At the r2SCAN level, SnAu2GeTe4 (Fmm2) shows a ρ of 7.085 g/cm³, an average distance from each atom to its closest neighbor of 2.699 Å, a lattice parameter along the a axis of 8.777 Å, a b of 10.11 Å and an average Au-site bond length (4 nearest neighbors) of 2.775 Å.

At the r2SCAN level, VReSb4 (Cm) shows a ρ of 9.585 g/cm³, an average distance from each atom to its closest neighbor of 2.751 Å, a lattice parameter along the a axis of 9.975 Å, a b of 3.594 Å, a lattice parameter c of 8.108 Å and a ∠(a, c) of the conventional cell of 120.3 °.

According to r2SCAN, Al2Cu4TiHf (P-6m2) has a ρ of 7.703 g/cm³, an average distance from each atom to its closest neighbor of 2.509 Å, a lattice parameter along the a axis of 4.143 Å, a lattice parameter c of 7.752 Å and an average Cu-site bond length (11 nearest neighbors) of 2.634 Å.

At the r2SCAN level, MoSiB4 (P6/mmm) shows a ρ of 5.223 g/cm³, an average distance from each atom to its closest neighbor of 1.963 Å, a lattice parameter along the a axis of 2.992 Å, a lattice parameter c of 6.859 Å and an average Si-site bond length (12 nearest neighbors) of 2.434 Å.

According to r2SCAN, InHg2AuTe4 (I-42m) has a ρ of 7.376 g/cm³, an average distance from each atom to its closest neighbor of 2.779 Å, a lattice parameter along the a axis of 6.502 Å, a lattice parameter c of 13.03 Å and an average Au-site bond length (4 nearest neighbors) of 2.739 Å.

At the r2SCAN level, AgSbSe (C2/m) shows a ρ of 6.530 g/cm³, an average distance from each atom to its closest neighbor of 2.622 Å, a lattice parameter along the a axis of 7.848 Å, a b of 4.478 Å, a lattice parameter c of 8.937 Å and a ∠(a, c) of the conventional cell of 91.80 °.

At the r2SCAN level, ZrHfCoFeMn2Si4 (P2) shows a ρ of 7.127 g/cm³, an average distance from each atom to its closest neighbor of 2.429 Å, a lattice parameter along the a axis of 5.244 Å, a b of 5.242 Å, a lattice parameter c of 5.772 Å and a ∠(a, c) of the conventional cell of 117.0 °.

According to HSE06, BiScCd2O6 (R3) has a ρ of 7.421 g/cm³, an average distance from each atom to its closest neighbor of 2.102 Å, a lattice parameter along the a axis of 5.564 Å, a lattice parameter c of 14.39 Å and an average Sc-site bond length (6 nearest neighbors) of 2.123 Å.

At the r2SCAN level, CuAu2In4 (R-3m) shows a ρ of 9.955 g/cm³, an average distance from each atom to its closest neighbor of 2.689 Å, a lattice parameter along the a axis of 4.376 Å, a lattice parameter c of 27.67 Å and an average Cu-site bond length (8 nearest neighbors) of 2.729 Å.

At the PBEsol level, SnZn3Te4 (I-42m) shows a ρ of 5.422 g/cm³, an average distance from each atom to its closest neighbor of 2.691 Å, a lattice parameter along the a axis of 6.348 Å, a lattice parameter c of 12.54 Å and an average Zn-site bond length (4 nearest neighbors) of 2.653 Å.

According to r2SCAN, Sn2ZnBeSb3P (P1) has a ρ of 5.362 g/cm³, an average distance from each atom to its closest neighbor of 2.418 Å, a lattice parameter along the a axis of 6.020 Å, a b of 6.028 Å, a lattice parameter c of 7.367 Å and an average Sn-site bond length (4 nearest neighbors) of 2.758 Å.

At the r2SCAN level, InGa2BAsP3 (Cm) shows a ρ of 4.543 g/cm³, an average distance from each atom to its closest neighbor of 2.223 Å, a lattice parameter along the a axis of 12.78 Å, a b of 3.789 Å, a lattice parameter c of 6.626 Å and a ∠(a, c) of the conventional cell of 99.54 °.

At the r2SCAN level, Pd2V3 (I4/mmm) shows a ρ of 8.740 g/cm³, an average distance from each atom to its closest neighbor of 2.566 Å, a lattice parameter along the a axis of 2.980 Å, a lattice parameter c of 15.65 Å and an average Pd-site bond length (13 nearest neighbors) of 2.821 Å.

At the r2SCAN level, BiYK2Se2S2 (P2/m) shows a ρ of 4.389 g/cm³, an average distance from each atom to its closest neighbor of 2.933 Å, a lattice parameter along the a axis of 7.256 Å, a b of 4.153 Å, a lattice parameter c of 7.876 Å and a ∠(a, c) of the conventional cell of 107.5 °.

According to r2SCAN, InZr2C (R3m) has a ρ of 6.974 g/cm³, an average distance from each atom to its closest neighbor of 2.520 Å, a lattice parameter along the a axis of 3.353 Å, a lattice parameter c of 22.69 Å and an average Zr-site bond length (3 nearest neighbors) of 2.300 Å. Experimentally, InZr2C (P63/mmc) has a density of 7.1 g/cm³.

At the r2SCAN level, Ra4SbP3H4 (R3m) shows a ρ of 5.370 g/cm³, an average distance from each atom to its closest neighbor of 2.009 Å, a lattice parameter along the a axis of 10.38 Å, a lattice parameter c of 11.16 Å and an average distance from the Sb site to its first coordination shell of 1.737 Å.

At the HSE06 level, WLiKO4 (I-4) shows a ρ of 3.911 g/cm³, an average distance from each atom to its closest neighbor of 1.949 Å, a lattice parameter along the a axis of 5.652 Å, a lattice parameter c of 7.812 Å and an average K-site bond length (12 nearest neighbors) of 3.166 Å.

At the r2SCAN level, NiMoNbTa (F-43m) shows a ρ of 11.40 g/cm³, an average distance from each atom to its closest neighbor of 2.726 Å, a lattice parameter along the a axis of 6.296 Å and an average Ni-site bond length (8 nearest neighbors) of 2.726 Å.

At the r2SCAN level, Au3K2RbCs3Cl3 (Cm) shows a ρ of 4.331 g/cm³, an average distance from each atom to its closest neighbor of 3.325 Å, a lattice parameter along the a axis of 8.301 Å, a b of 14.38 Å, a lattice parameter c of 8.555 Å and a ∠(a, c) of the conventional cell of 108.9 °.

At the r2SCAN+rVV10 level, TaSn2S3Te3 (P3m1) shows a ρ of 6.351 g/cm³, an average distance from each atom to its closest neighbor of 2.703 Å, a lattice parameter along the a axis of 3.754 Å, a lattice parameter c of 19.23 Å and an average Ta-site bond length (3 nearest neighbors) of 2.517 Å.

According to r2SCAN, SnCa3Te4 (I-42m) has a ρ of 3.482 g/cm³, an average distance from each atom to its closest neighbor of 3.069 Å, a lattice parameter along the a axis of 7.089 Å, a lattice parameter c of 14.22 Å and an average Ca-site bond length (4 nearest neighbors) of 3.066 Å.

At the r2SCAN level, BaTe3 (Cmcm) shows a ρ of 5.173 g/cm³, an average distance from each atom to its closest neighbor of 2.957 Å, a lattice parameter along the a axis of 9.423 Å, a b of 11.21 Å, a lattice parameter c of 6.322 Å and an average distance from the Te site to its first coordination shell of 2.756 Å.

At the PBEsol level, rock salt SnTe (+3% [110] uniaxial strain) shows a ρ of 6.558 g/cm³, an average distance from each atom to its closest neighbor of 3.135 Å, a minimum first-shell distance around Sn of 3.135 Å, a first-shell Sn bond distance (max.) of 3.156 Å and an average transverse strain of -0.893 %. In the lab, unstrained SnTe (rock salt, Fm-3m) shows a density of 6383 kg/m³ (300 K).

At the r2SCAN level, NiIrGeSi (Pmc21) shows a ρ of 10.55 g/cm³, an average distance from each atom to its closest neighbor of 2.355 Å, a lattice parameter along the a axis of 3.433 Å, a b of 5.952 Å, a lattice parameter c of 5.418 Å and an average Ir-site bond length (10 nearest neighbors) of 2.633 Å.

According to HSE06, Cd4SSeTe2 (Cm) has a ρ of 5.443 g/cm³, an average distance from each atom to its closest neighbor of 2.651 Å, a lattice parameter along the a axis of 14.78 Å, a b of 4.443 Å, a lattice parameter c of 7.699 Å and a ∠(a, c) of the conventional cell of 100.0 °.

At the r2SCAN level, TiAgRbF6 (P312) shows a ρ of 3.498 g/cm³, an average distance from each atom to its closest neighbor of 2.047 Å, a lattice parameter along the a axis of 5.962 Å and an average Rb-site bond length (6 nearest neighbors) of 2.831 Å.

According to PBEsol, CaSnS2 (P4/mmm) (remark: doubtful: the k-mesh, or the interpolation on it, may be too coarse) has a ρ of 4.007 g/cm³ and a lattice parameter c of 5.692 Å.

According to r2SCAN, Co4Ag3Si4 (I-43m) has a ρ of 6.985 g/cm³, an average distance from each atom to its closest neighbor of 2.328 Å, a lattice parameter along the a axis of 6.835 Å and an average Ag-site bond length (8 nearest neighbors) of 2.812 Å.

According to PBEsol, Zn5Ga (P-3m1) has a ρ of 7.463 g/cm³, an average distance from each atom to its closest neighbor of 2.674 Å, a lattice parameter along the a axis of 2.812 Å, a lattice parameter c of 12.88 Å and an average Zn-site bond length (12 nearest neighbors) of 2.747 Å.

At the r2SCAN level, Sr2Ni2InSn5 (Amm2) shows a ρ of 6.789 g/cm³, an average distance from each atom to its closest neighbor of 2.709 Å, a lattice parameter along the a axis of 6.684 Å, a b of 6.692 Å, a lattice parameter c of 10.95 Å and a nearest-neighbor distance averaged over Sn atoms of 2.546 Å.

At the r2SCAN level, Pd5Ru (P-62m) (remark: doubtful: two programs disagree under PBEsol) shows a ρ of 11.94 g/cm³, an average distance from each atom to its closest neighbor of 2.713 Å, a lattice parameter along the a axis of 4.747 Å and an average Ru-site bond length (12 nearest neighbors) of 2.740 Å.

At the r2SCAN level, RuPdAl2 (P4/mmm) shows a ρ of 8.016 g/cm³, an average distance from each atom to its closest neighbor of 2.601 Å, a mean bond length at the Pd site for 8-fold coordination of 2.601 Å and a mean bond length at the Ru site for 8-fold coordination of 2.601 Å.